SevenNet-0 (machine-learned potential) run on PtFeMn₂ (P4/mmm, No. 123) finished: elastic stiffness constant C44 = 107.6 GPa, Poisson's ratio νH in the Hill approximation = 0.279
vdW-DF-C09 run on Fe9PtPd2 (P4/mmm), +1% biaxial strain in the (001) plane finished: total magnetic moment per atom = 2.09 μB per atom
HSE06@PBE run on ordered Sn₀.₅Si₀.₅O₂ (Pmn2₁, No. 31), +1% biaxial strain parallel to (001), zero out-of-plane strain finished: calculated minimum direct band gap = 3.288 eV
CHGNet 0.3.0 (machine-learned potential) run on KO₃Br (R3m, No. 160), (0001)-plane biaxial strain: -3% finished: strain energy Es = 3.353 meV/atom, ⟨σ∥⟩ (tension positive) = -1.079 GPa
PBE+U run on Nb₂ZrNiO₈ (P2, No. 3) finished: E_f = -2.96 eV atom⁻¹
TPSS run on Cu₅Ir (R-3m, No. 166) finished: calculated bandgap energy = 0.00 eV
GGA-PBEsol run on gallium(III) nitride (GaN), (0001)-plane biaxial strain: +3.6% finished: wavenumber of the lowest-lying optical phonon at the Brillouin zone centre (negative if imaginary) = 136.4 cm-1
GGA-PBE run on Al2O2Se (I4/mmm) finished: average volume per atom = 12.6 Å³/atom
r2SCAN+rVV10 run on InGa3Se3S (P3m1) finished: average volume per atom = 24.9 Å³/atom
GGA-PBE run on Ga₄Au₂Fe₆Dy (Immm, No. 71) finished: a-axis lattice constant = 5.108 angstrom, unit-cell edge length b = 8.544 angstrom, unit cell dimension c = 8.857 angstrom
GGA-PBE run on CdHgSeTe (P3m1) (remark: without LO-TO splitting) finished: highest Γ-point phonon frequency = 161 cm-1
HSE06@PBE run on SnGeBi₄Te₈ (C2/m, No. 12) finished: calculated minimum direct band gap = 0.689 eV
GFN1-xTB (tight binding) run on ordered MoS₁.₂₅Se₀.₇₅ (Pm, No. 6), (001)-plane biaxial strain: -2.4% (remark: doubtful: it relaxed to a cell whose proportions differ from the given one's by over 8%) finished: strain energy Es = 12.13 meV/atom, ⟨σ∥⟩ (tension positive) = -4.497 GPa
GGA-PBEsol run on ScInSi₂O₇ (C2, No. 5) finished: average electron effective mass = 0.52 m_e
GGA-PBEsol run on PbCl2, sheet, on the lattice of PbBr2 finished: average electron effective mass = 0.44 m_e
SevenNet-l3i5 (machine-learned potential) run on zinc-blende SnC (F-43m) finished: average volume per atom = 16.5 Å³/atom
HSE06@PBE run on CsCl-type rubidium chloride, (110)-plane biaxial strain: +1% finished: calculated bandgap energy = 6.36 eV [experimental value: unstrained RbCl (rocksalt, Fm-3m): band gap 8.2 eV (80 K, direct, Γ15(3/2)-Γ1 interband threshold, optical absorption)]
LDA run on Ga₂Co₆Mn₃Ge (P-3m1, No. 164) finished: total magnetic moment per atom = 1.09 μB per atom
GGA-PBE run on ZnHgSeTe (R3m, No. 160) finished: average volume per atom = 30.1 Å³/atom
LDA run on Al₂Ru₄NbTi (R-3m, No. 166), (0001)-plane biaxial strain: +0.5% finished: calculated bandgap energy = 0.00 eV
GGA-PBEsol run on Sc2SeTe2, sheet, +2.4% uniaxial strain in its plane, at right angles to a shortest lattice vector, other dimensions held finished: electron affinity χ = 4.75 eV
MACE-MPA-0 (machine-learned potential) run on PbZrSr₂O₆ (Pmm2, No. 25) finished: average volume per atom = 15.5 Å³/atom
MACE-MPA-0 (machine-learned potential) run on Ga₂PdLa (Cmmm, No. 65) finished: average volume per atom = 21.7 Å³/atom
LDA run on Ba2BiTaO6 (I4/m), -1.2% uniaxial strain along [001] finished: average volume per atom = 15.0 Å³/atom